Calculated properties

α-tellurium dioxide (No. 92), under uniaxial strain of -1.2% in the [110] direction | PBEsol | electron effective mass: 0.80 m₀
trigonal AlGaNP (No. 156) | LDA | compression modulus: 122 GPa